{"compound": "amorphous InGaZnO4 (a-InGaZnO4)", "system": "O atom (neighbours Ga at 2.03 Å (which has 6 O), In at 2.12 Å (5 O), In at 2.18 Å (6 O), In at 2.50 Å (6 O)), defect-free, quenched sample 4, 1 eV broadening, energy scale calibrated to ZnO's measured peak", "method": "r2SCAN with a full core hole", "remark": "not checked against measurements; a learned potential made the glass", "peak cross-section of the O K-edge absorption (1st of 2 peaks) [Mb]": 0.91, "peak cross-section of the O K-edge absorption (2nd of 2 peaks) [Mb]": 0.75}
{"compound": "amorphous In-Ga-Zn oxide (In:Ga:Zn = 2:1:1)", "system": "O atom (neighbours In at 2.01 Å (which has 4 O), In at 2.09 Å (5 O), In at 2.12 Å (5 O)), defect-free, quenched sample 1, 1 eV broadening, energy scale calibrated to ZnO's measured peak", "method": "r2SCAN with a full core hole", "remark": "not checked against measurements; a learned potential made the glass", "peak cross-section of the O K-edge absorption (1st of 2 peaks) [Mb]": 0.88, "peak cross-section of the O K-edge absorption (2nd of 2 peaks) [Mb]": 0.84}
{"compound": "In-Ga-Zn oxide (amorphous, 4:2:3 metal atomic ratio)", "system": "O atom (neighbours Ga at 1.81 Å (which has 4 O), Zn at 1.92 Å (4 O), In at 2.23 Å (5 O); 3.45 Å from the defect) at an O vacancy (charge 0; the missing O was bonded to 2 In and 2 Zn; nearest metals In at 1.7 Å, In at 2.2 Å, Zn at 2.2 Å, Zn at 2.6 Å and In at 3.4 Å), 1 eV broadening, energy scale calibrated to ZnO's measured peak", "method": "r2SCAN with half a core hole", "remark": "not checked against measurements; a learned potential made the glass", "peak cross-section of the O K-edge absorption (1st of 3 peaks) [Mb]": 1.38, "peak cross-section of the O K-edge absorption (2nd of 3 peaks) [Mb]": 0.51, "peak cross-section of the O K-edge absorption (3rd of 3 peaks) [Mb]": 0.49}
{"compound": "amorphous In2O3 (a-In2O3)", "system": "O atom (neighbours In at 2.10 Å (which has 6 O), In at 2.19 Å (6 O), In at 2.19 Å (6 O)), defect-free, quenched sample 4, 1 eV broadening, energy scale calibrated to ZnO's measured peak", "method": "r2SCAN with a full core hole", "remark": "not checked against measurements; a learned potential made the glass", "peak cross-section of the O K-edge absorption (1st of 5 peaks) [Mb]": 0.98, "peak cross-section of the O K-edge absorption (2nd of 5 peaks) [Mb]": 0.65, "peak cross-section of the O K-edge absorption (3rd of 5 peaks) [Mb]": 0.85, "peak cross-section of the O K-edge absorption (4th of 5 peaks) [Mb]": 0.37, "peak cross-section of the O K-edge absorption (5th of 5 peaks) [Mb]": 0.44}
{"compound": "amorphous InGaO_x (In/Ga = 1/1)", "system": "O atom (neighbours Ga at 2.02 Å (which has 5 O), In at 2.17 Å (5 O), In at 2.19 Å (6 O), Ga at 2.27 Å (4 O); 2.37 Å from the defect) at an O vacancy (charge 0; the missing O was bonded to 3 In and 1 Ga; nearest metals Ga at 1.8 Å, In at 1.8 Å, In at 2.2 Å, In at 2.5 Å and Ga at 3.3 Å), 1 eV broadening, energy scale calibrated to ZnO's measured peak", "method": "r2SCAN with a full core hole", "remark": "not checked against measurements; a learned potential made the glass", "peak cross-section of the O K-edge absorption (1st of 2 peaks) [Mb]": 0.92, "peak cross-section of the O K-edge absorption (2nd of 2 peaks) [Mb]": 0.71}
{"compound": "In-Ga-Zn oxide (amorphous, 2:1:2 metal atomic ratio)", "system": "O atom (neighbours Zn at 1.90 Å (which has 4 O), Zn at 2.05 Å (4 O), In at 2.14 Å (6 O); 2.98 Å from the defect) at an O vacancy (charge +2; the missing O was bonded to 1 In, 1 Ga and 1 Zn; nearest metals Zn at 2.3 Å, Ga at 2.7 Å, In at 3.0 Å, In at 3.1 Å and Ga at 3.4 Å), 1 eV broadening, energy scale calibrated to ZnO's measured peak", "method": "LAK with a full core hole on r2SCAN geometries", "remark": "not checked against measurements; a learned potential made the glass", "peak cross-section of the O K-edge absorption (1st of 3 peaks) [Mb]": 0.90, "peak cross-section of the O K-edge absorption (2nd of 3 peaks) [Mb]": 0.76, "peak cross-section of the O K-edge absorption (3rd of 3 peaks) [Mb]": 0.39}
{"compound": "In-Ga-Zn oxide (amorphous, 5:1:3 metal atomic ratio)", "system": "O atom (neighbours Zn at 1.98 Å (which has 4 O), Zn at 1.99 Å (4 O), In at 2.24 Å (6 O), In at 2.38 Å (6 O)), defect-free, quenched sample 1, 1 eV broadening, energy scale calibrated to ZnO's measured peak", "method": "LAK with a full core hole on r2SCAN geometries", "remark": "not checked against measurements; a learned potential made the glass", "peak cross-section of the O K-edge absorption (1st of 4 peaks) [Mb]": 0.91, "peak cross-section of the O K-edge absorption (2nd of 4 peaks) [Mb]": 0.87, "peak cross-section of the O K-edge absorption (3rd of 4 peaks) [Mb]": 0.81, "peak cross-section of the O K-edge absorption (4th of 4 peaks) [Mb]": 0.40}
{"compound": "In-Ga-Zn oxide (amorphous, 3:1:2 metal atomic ratio)", "system": "O atom (neighbours In at 2.13 Å (which has 6 O), In at 2.15 Å (6 O), In at 2.18 Å (5 O)), defect-free, quenched sample 2, 1 eV broadening, energy scale calibrated to ZnO's measured peak", "method": "LAK with a full core hole on r2SCAN geometries", "remark": "not checked against measurements; a learned potential made the glass", "peak cross-section of the O K-edge absorption (1st of 3 peaks) [Mb]": 0.84, "peak cross-section of the O K-edge absorption (2nd of 3 peaks) [Mb]": 0.71, "peak cross-section of the O K-edge absorption (3rd of 3 peaks) [Mb]": 0.74}
{"compound": "In-Ga-Zn oxide (amorphous, 3:1:1 metal atomic ratio)", "system": "O atom (neighbours In at 2.06 Å (which has 6 O), In at 2.15 Å (5 O), In at 2.19 Å (5 O)), defect-free, quenched sample 2, 1 eV broadening, energy scale calibrated to ZnO's measured peak", "method": "LAK with a full core hole on r2SCAN geometries", "remark": "not checked against measurements; a learned potential made the glass", "peak cross-section of the O K-edge absorption (1st of 4 peaks) [Mb]": 1.02, "peak cross-section of the O K-edge absorption (2nd of 4 peaks) [Mb]": 0.82, "peak cross-section of the O K-edge absorption (3rd of 4 peaks) [Mb]": 0.47, "peak cross-section of the O K-edge absorption (4th of 4 peaks) [Mb]": 0.39}
{"compound": "amorphous InZnO_x (In/Zn = 1/1)", "system": "O atom (neighbours In at 2.07 Å (which has 5 O), Zn at 2.12 Å (4 O), In at 2.21 Å (6 O), In at 2.55 Å (5 O); 2.93 Å from the defect) at an O vacancy (charge +2; the missing O was bonded to 3 In; nearest metals In at 1.9 Å, In at 2.1 Å, In at 2.6 Å, Zn at 2.9 Å and Zn at 3.3 Å), 1 eV broadening, energy scale calibrated to ZnO's measured peak", "method": "r2SCAN with half a core hole", "remark": "not checked against measurements; a learned potential made the glass", "peak cross-section of the O K-edge absorption (1st of 2 peaks) [Mb]": 1.04, "peak cross-section of the O K-edge absorption (2nd of 2 peaks) [Mb]": 1.26}
{"compound": "In-Ga-Zn oxide (amorphous, 5:1:6 metal atomic ratio)", "system": "O atom (neighbours Ga at 1.91 Å (which has 3 O), Zn at 1.96 Å (4 O), Zn at 2.02 Å (4 O), Zn at 2.05 Å (4 O); 2.48 Å from the defect) at an O vacancy (charge 0; the missing O was bonded to 1 In, 1 Ga and 2 Zn; nearest metals Ga at 1.5 Å, In at 2.0 Å, Zn at 2.1 Å, Zn at 2.8 Å and Zn at 2.9 Å), 1 eV broadening, energy scale calibrated to ZnO's measured peak", "method": "r2SCAN with half a core hole", "remark": "not checked against measurements; a learned potential made the glass", "peak cross-section of the O K-edge absorption (1st of 2 peaks) [Mb]": 1.35, "peak cross-section of the O K-edge absorption (2nd of 2 peaks) [Mb]": 0.47}
{"compound": "In-Ga-Zn oxide (amorphous, 1:3:2 metal atomic ratio)", "system": "O atom (neighbours Ga at 1.83 Å (which has 4 O), Zn at 1.94 Å (4 O), Ga at 2.07 Å (5 O), In at 2.43 Å (6 O)), defect-free, quenched sample 4, 1 eV broadening, energy scale calibrated to ZnO's measured peak", "method": "LAK with a full core hole on r2SCAN geometries", "remark": "not checked against measurements; a learned potential made the glass", "peak cross-section of the O K-edge absorption (1st of 3 peaks) [Mb]": 1.25, "peak cross-section of the O K-edge absorption (2nd of 3 peaks) [Mb]": 0.37, "peak cross-section of the O K-edge absorption (3rd of 3 peaks) [Mb]": 0.37}
{"compound": "In-Ga-Zn oxide (amorphous, 1:2:1 metal atomic ratio)", "system": "O atom (of a hydroxyl; neighbours Ga at 2.03 Å (which has 5 O), Ga at 2.05 Å (5 O), Zn at 2.22 Å (5 O); H at 0.981 Å; 0.98 Å from the defect) at interstitial H (charge +1; as a hydroxyl; nearest metals Ga at 2.4 Å, Ga at 2.4 Å, Zn at 2.4 Å, Ga at 2.7 Å and Zn at 2.9 Å), 1 eV broadening, energy scale calibrated to ZnO's measured peak", "method": "r2SCAN with half a core hole", "remark": "not checked against measurements; a learned potential made the glass", "peak cross-section of the O K-edge absorption (1st of 3 peaks) [Mb]": 0.69, "peak cross-section of the O K-edge absorption (2nd of 3 peaks) [Mb]": 1.16, "peak cross-section of the O K-edge absorption (3rd of 3 peaks) [Mb]": 1.33}
{"compound": "amorphous InGaO_x (In/Ga = 3/1)", "system": "O atom (neighbours In at 2.07 Å (which has 6 O), In at 2.15 Å (6 O), In at 2.26 Å (6 O)), defect-free, quenched sample 2, 1 eV broadening, energy scale calibrated to ZnO's measured peak", "method": "LAK with a full core hole on r2SCAN geometries", "remark": "not checked against measurements; a learned potential made the glass", "peak cross-section of the O K-edge absorption (1st of 3 peaks) [Mb]": 0.92, "peak cross-section of the O K-edge absorption (2nd of 3 peaks) [Mb]": 0.85, "peak cross-section of the O K-edge absorption (3rd of 3 peaks) [Mb]": 0.40}
{"compound": "amorphous In-Ga-Zn oxide (In:Ga:Zn = 4:1:1)", "system": "O atom (neighbours Ga at 1.85 Å (which has 5 O), In at 2.07 Å (6 O), In at 2.17 Å (6 O)), defect-free, quenched sample 4, 1 eV broadening, energy scale calibrated to ZnO's measured peak", "method": "r2SCAN with half a core hole", "remark": "not checked against measurements; a learned potential made the glass", "peak cross-section of the O K-edge absorption (1st of 3 peaks) [Mb]": 1.02, "peak cross-section of the O K-edge absorption (2nd of 3 peaks) [Mb]": 0.91, "peak cross-section of the O K-edge absorption (3rd of 3 peaks) [Mb]": 0.39}
{"compound": "amorphous Ga2O3", "system": "O atom (neighbours Ga at 1.82 Å (which has 4 O), Ga at 1.88 Å (5 O), Ga at 1.97 Å (6 O)), defect-free, quenched sample 2, 1 eV broadening, energy scale calibrated to ZnO's measured peak", "method": "r2SCAN with a full core hole", "remark": "not checked against measurements; a learned potential made the glass", "peak cross-section of the O K-edge absorption (1st of 2 peaks) [Mb]": 1.43, "peak cross-section of the O K-edge absorption (2nd of 2 peaks) [Mb]": 0.86}